At the r²SCAN level, one F atom captured by the Si monovacancy in NiSi (Pnma) (F adjacent to 3 Ni) (remark: rough, from a coarse k-mesh) shows an Ω_rel of 0.9 Å^3.
According to r²SCAN, As on O's site in wurtzite ZnO (P63mc) (in its lowest form at each charge) (remark: not checked against measurements) has a defect relaxation volume for q = 0 of 15.7 Å^3, a slope of the defect formation energy versus biaxial strain in the (001) plane (tensile positive) for charge state 0 of -126 meV/%, a rate of change of the formation energy with uniaxial-stress tensile strain along [100], q = 0, lowest value over orientations of -53 meV/% and a highest slope of formation energy vs. tensile strain among defect orientations, uniaxial stress along [100], charge 0 of -23 meV/%.
At the RPBE level, a substitutional Ta impurity at the Ru site in B2 RuAl (remark: not checked against measurements) shows an Ω_rel of 7.3 Å^3, a rate of change of formation energy with (001) in-plane biaxial tensile strain of -94 meV/% and a strain derivative of the defect formation energy under uniaxial tension along [100] of -32 meV/%.
According to HSEsol, an In vacancy adjacent to a substitutional Sn impurity at the In site in InGaZnO₄ (P2/m) (cation-ordered cell, minimum-energy defect configuration for every charge state) (remark: not checked against measurements) has an Ω_rel for q = -1 with E_F at the valence-band maximum of -0.8 Å^3 and a relaxation volume at charge -1, Fermi level at the bottom of the conduction band of -4.4 Å^3.
According to r²SCAN, interstitial Al in Al₂Sc (Fd-3m) (remark: a host atom left its site as it relaxed) has a relaxation volume in a 192-site supercell of 24.8 Å^3 and a separation between the defect atom and its nearest Sc neighbour of 2.39 Å.
At the HSE level, the Sb interstitial in zinc-blende Si₀.₅Ge₀.₅ (ordered alloy, lowest-energy configuration along the migration path) (remark: a rival form or path lies close; not checked against measurements) shows an Ω_rel for q = -1 with E_F at the valence-band maximum of 25.7 Å^3 and a relaxation volume at charge -1, Fermi level at the bottom of the conduction band of 28.5 Å^3.
According to DD-r2SCAN, a substitutional Co impurity at the B site in cubic BAs (F-43m) (lowest-energy configuration for each charge state) (remark: not checked against measurements) has an Ω_rel for q = -1 with E_F at the valence-band maximum of 12.4 Å^3, a relaxation volume at charge -1, Fermi level at the bottom of the conduction band of 13.4 Å^3, a sensitivity of the defect formation energy to biaxial tensile strain in the (001) plane, charge state -1, electron chemical potential at the VBM of -172 meV/% and a dE_f/dε (uniaxial stress ∥ [110], tensile ε > 0, q = -1, E_F = E_VBM) of -85 meV/%.
According to DD-r2SCAN, the O interstitial adjacent to the N interstitial in 4H-SiC (lowest-energy configuration for each charge state) (remark: not checked against measurements) has an Ω_rel for q = +1 with E_F at the valence-band maximum of 17.5 Å^3, a relaxation volume at charge +1, Fermi level at the bottom of the conduction band of 18.0 Å^3, a sensitivity of the defect formation energy to biaxial tensile strain in the (001) plane, charge state +1, electron chemical potential at the VBM of -276 meV/%, a lowest slope of formation energy vs. tensile strain among defect orientations, uniaxial stress along [100], charge +1, Fermi level at the valence band maximum of -155 meV/% and a max. dE_f/dε over orientations (uniaxial stress ∥ [100], tensile ε > 0, q = +1, E_F = E_VBM) of -21 meV/%.
According to HSE, the H interstitial adjacent to a substitutional Mg impurity at the Hf site in monoclinic HfO₂ (lowest-energy configuration for each charge state) (remark: the pair may not be bound; not checked against measurements) has an Ω_rel for q = -3 with E_F at the valence-band maximum of 6.3 Å^3, a relaxation volume at charge -3, Fermi level at the bottom of the conduction band of 6.1 Å^3, a sensitivity of the defect formation energy to biaxial tensile strain in the (001) plane, charge state -3, electron chemical potential at the VBM of -175 meV/% and a dE_f/dε (uniaxial stress ∥ [100], tensile ε > 0, q = -3, E_F = E_VBM) of -180 meV/%.
At the r²SCAN level, F trapped at a vacancy of Si in RuSi (Pm-3m) (F next to 8 Ru and 6 Si) (remark: rough, from a coarse k-mesh) shows an Ω_rel of 0.4 Å^3.
At the HSE level, Zr on Al's site in α-Al2O3 (R-3c) (in its lowest form at each charge) (remark: not checked against measurements) shows an Ω_rel for q = -1 with E_F at the valence-band maximum of 14.5 Å^3 and a relaxation volume at charge -1, Fermi level at the bottom of the conduction band of 6.3 Å^3.
According to HSE, the O interstitial adjacent to the H interstitial in diamond cubic Si (lowest-energy configuration for each charge state) has an Ω_rel for q = +1 with E_F at the valence-band maximum of 17.0 Å^3, a relaxation volume at charge +1, Fermi level at the bottom of the conduction band of 14.1 Å^3, a min. slope of formation energy vs. (001) biaxial tensile strain across orientational variants of the defect, q = +1, E_F = VBM of -134 meV/%, a maximum dE_f/dε over defect orientations for biaxial tensile strain in the (001) plane, q = +1, E_F at the VBM of -125 meV/%, a lowest slope of formation energy vs. tensile strain among defect orientations, uniaxial stress along [110], charge +1, Fermi level at the valence band maximum of -103 meV/% and a max. dE_f/dε over orientations (uniaxial stress ∥ [110], tensile ε > 0, q = +1, E_F = E_VBM) of -13 meV/%.
At the r²SCAN level, a substitutional N impurity at the O site adjacent to a substitutional N impurity at the O site in β-Ga₂O₃ (lowest-energy configuration for each charge state) (remark: not checked against measurements) shows an Ω_rel for q = +2 with E_F at the valence-band maximum of 5.5 Å^3, a relaxation volume at charge +2, Fermi level at the bottom of the conduction band of 20.0 Å^3, a sensitivity of the defect formation energy to biaxial tensile strain in the (001) plane, charge state +2, electron chemical potential at the VBM of -41 meV/% and a dE_f/dε (uniaxial stress ∥ [100], tensile ε > 0, q = +2, E_F = E_VBM) of 71 meV/%.
At the r²SCAN level, a Sb substitutional in Au (Fm-3m) shows a relaxation volume in a 216-site supercell of 7.5 Å^3, a separation between the defect atom and its nearest Au neighbour of 2.97 Å and a Bader net charge of the antimony atom forming the defect of 0.67 e.
According to r²SCAN, an Ag vacancy adjacent to a Ti substitutional in 3C-Ag (at the lowest point of the migration energy curve) (remark: a rival form or path lies close; a doubtful electronic state; the same calculation in PBEsol missed its lab check) has an Ω_rel of -4.9 Å^3.
At the HSE level, the Au interstitial in α-quartz SiO₂ (P3₂21) (at the lowest point of the migration energy curve) (remark: a rival form or path lies close; not checked against measurements) shows an Ω_rel for q = +1 with E_F at the valence-band maximum of 21.8 Å^3 and a relaxation volume at charge +1, Fermi level at the bottom of the conduction band of 38.6 Å^3.